{"compound": "reaction Mo(CH3C(CH2)(CH3)N)((CH3)3CN)* → Mo((CH3)3CN)* + CH3C(CH2)(CH3)N* on Si-terminated hexagonal MoSi2(10-11)", "method": "r2SCAN+rVV10//rev-vdW-DF2", "remark": "the same calculation in rev-vdW-DF2 missed its lab check; the saddle has no imaginary mode on a rigid slab", "energy barrier for the surface reaction from the adsorbed initial state [eV]": 1.15}
{"compound": "cyclo[C(CH2CH3)CH2CH2CHCHCH]* → cyclo[C(CH2CH3)CH2CHCHCHCH]* + H* on Ru(10-11)", "method": "optB88-vdW//rev-vdW-DF2", "remark": "the same calculation in rev-vdW-DF2 missed its lab check", "energy barrier for the surface reaction from the adsorbed initial state [eV]": 0.01, "TS energy vs. gas-phase reactant [eV]": -2.65}
{"compound": "reaction MoH2(EtCp)2* → MoH2(cyclo[C(CHCH3)CHCHCHCH])(EtCp)* + H* on Mo(110)", "method": "optB88-vdW//rev-vdW-DF2", "remark": "the same calculation in rev-vdW-DF2 missed its lab check; it probably has a faster way to split", "energy barrier for the surface reaction from the adsorbed initial state [eV]": 0.35, "TS energy vs. gas-phase reactant [eV]": -4.24}
{"compound": "SiHN(C(CH3)(NCH3))(CH3)* → SiN(C(CH3)(NCH3))(CH3)* + H* on the Ni/Si-terminated NiSi(111) surface", "method": "r2SCAN+rVV10//rev-vdW-DF2", "remark": "the same calculation in rev-vdW-DF2 missed its lab check; the surface itself rearranges", "energy barrier for the surface reaction from the adsorbed initial state [eV]": 0.03}
{"compound": "Rh(C2H4)(acac)* → Rh(C2H4)* + acac* on Rh(111)", "system": "acac: acetylacetonate", "method": "optB88-vdW//rev-vdW-DF2", "remark": "the same calculation in rev-vdW-DF2 missed its lab check", "energy barrier for the surface reaction from the adsorbed initial state [eV]": 0.28}
{"compound": "CH2NH* fragmentation step giving CH2* + NH* on a CoSi(100) slab with an Co/Si mixed termination", "method": "r2SCAN+rVV10//rev-vdW-DF2", "remark": "the same calculation in rev-vdW-DF2 missed its lab check; the energy of spin polarization is rev-vdW-DF2's; the slab's lower magnetic state isn't used", "energy barrier for the surface reaction from the adsorbed initial state [eV]": 1.52, "TS energy vs. gas-phase reactant [eV]": -0.72}
{"compound": "the reaction HCl* → Cl* + H* on Si-terminated C54-TiSi2(111) precovered with 8.8 Si per nm²", "system": "1.36 nm² cell", "method": "rev-vdW-DF2", "remark": "this method missed its lab check on clean surfaces' barriers", "energy barrier for the surface reaction from the adsorbed initial state [eV]": 0.35, "Ea,rev (from separately adsorbed products) [eV]": 1.30, "TS energy vs. gas-phase reactant [eV]": 0.10, "ΔEa,app (covered − clean), with gas-phase reference states [eV]": 0.24}
{"compound": "reaction Ir(cod)(Cp)* → Ir(cyclo[CCHCHCHCH])(cod)* + H* on Ir(211)", "system": "cod: 1,5-cyclooctadiene", "method": "RPBE//rev-vdW-DF2", "remark": "the top lies below the separated reactants or products", "energy barrier for the surface reaction from the adsorbed initial state [eV]": -0.28, "TS energy vs. gas-phase reactant [eV]": -0.20}
{"compound": "bond scission of adsorbed CCHCHC that gives CCHCC* and H* on cobalt (0001)", "method": "optB88-vdW//rev-vdW-DF2", "remark": "the same calculation in rev-vdW-DF2 missed its lab check", "energy barrier for the surface reaction from the adsorbed initial state [eV]": 1.43}
{"compound": "the reaction Mo(NH2)F6* → MoF6* + NH2* on Mo/N-terminated β-Mo2N(001)", "method": "optB88-vdW//rev-vdW-DF2", "remark": "the same calculation in rev-vdW-DF2 missed its lab check; the barrier may be too low, as DFT didn't follow the whole path", "energy barrier for the surface reaction from the adsorbed initial state [eV]": 0.38}
{"compound": "scission of surface-bound Al(CH3)Cl into surface-bound AlCl and CH3 on W(110)", "method": "r2SCAN+rVV10//rev-vdW-DF2", "remark": "the same calculation in rev-vdW-DF2 missed its lab check; a bond is so stretched that an adsorbate may be little more than its pieces; the barrier may be far too high, as the path may not begin at the reactant's lowest pose", "energy barrier for the surface reaction from the adsorbed initial state [eV]": 0.65}
{"compound": "reaction Ru(dmbd)* → Ru(CH3C(CH)C(CH2)CH3)* + H* on Ru/Si-terminated CsCl-type RuSi(110)", "system": "dmbd: 2,3-dimethylbutadiene", "method": "r2SCAN+rVV10//rev-vdW-DF2", "remark": "the same calculation in rev-vdW-DF2 missed its lab check", "energy barrier for the surface reaction from the adsorbed initial state [eV]": 1.11}
{"compound": "elementary step Ni(CH3NC(CH2)NCH3)_ad → Ni_ad + CH3NC(CH2)NCH3_ad on silicon-terminated NiSi2(111)", "method": "optB88-vdW//rev-vdW-DF2", "remark": "the same calculation in rev-vdW-DF2 missed its lab check", "energy barrier for the surface reaction from the adsorbed initial state [eV]": 0.83}
{"compound": "dissociation of Ta(NH3)Cl4* into Ta(NH2)Cl4* and H* on N-terminated ε-TaN(10-11)", "method": "RPBE//rev-vdW-DF2", "energy barrier for the surface reaction from the adsorbed initial state [eV]": 1.26}
{"compound": "CH2CCH_ads → CHCCH_ads + H_ads on aluminum-terminated RuAl(100)", "method": "RPBE//rev-vdW-DF2", "energy barrier for the surface reaction from the adsorbed initial state [eV]": 1.52}
{"compound": "Ir(PF3)* → Ir* + PF3* on the Si-terminated IrSi(011) surface (b < a < c)", "method": "optB88-vdW//rev-vdW-DF2", "remark": "the same calculation in rev-vdW-DF2 missed its lab check", "energy barrier for the surface reaction from the adsorbed initial state [eV]": 1.79}
{"compound": "splitting of chemisorbed N(CH3)3 into adsorbed CH3N(CH2)CH3 and a hydrogen adatom on Al-terminated θ-CuAl2(001)", "method": "optB88-vdW//rev-vdW-DF2", "remark": "the same calculation in rev-vdW-DF2 missed its lab check", "energy barrier for the surface reaction from the adsorbed initial state [eV]": 1.51, "TS energy vs. gas-phase reactant [eV]": 0.47}
{"compound": "bond scission of adsorbed CH2CHCHO that gives CHCHCHO* and H* on copper (111)", "method": "r2SCAN+rVV10//rev-vdW-DF2", "remark": "the same calculation in rev-vdW-DF2 missed its lab check", "energy barrier for the surface reaction from the adsorbed initial state [eV]": 1.33, "TS energy vs. gas-phase reactant [eV]": 0.02}
{"compound": "surface reaction PO* → O* + P* on the Si-terminated MnP-type RhSi(011) surface (axes b < a < c)", "method": "r2SCAN+rVV10//rev-vdW-DF2", "remark": "the same calculation in rev-vdW-DF2 missed its lab check", "energy barrier for the surface reaction from the adsorbed initial state [eV]": 1.14}
{"compound": "AlFI2* dissociation to AlI2* + F* on the RhAl(110) surface exposing both Al and Rh", "method": "r2SCAN+rVV10//rev-vdW-DF2", "remark": "the same calculation in rev-vdW-DF2 missed its lab check; a bond is so stretched that an adsorbate may be little more than its pieces; only an estimate, as no saddle converged", "energy barrier for the surface reaction from the adsorbed initial state [eV]": 1.49}
{"compound": "the reaction CH3I* → CH3* + I* on N/Ti-terminated TiN(100)", "method": "RPBE//rev-vdW-DF2", "remark": "the reactant is unbound in this method, so this means little", "energy barrier for the surface reaction from the adsorbed initial state [eV]": 0.36}
{"compound": "Ta(CH3)3Cl2_ads → Ta(CH3)3Cl_ads + Cl_ads on aluminum-terminated Al3Ta(110)", "method": "RPBE//rev-vdW-DF2", "remark": "an adsorbed state has a lower form, perhaps behind a barrier; the reactant is unbound in this method, so this means little", "energy barrier for the surface reaction from the adsorbed initial state [eV]": 0.60}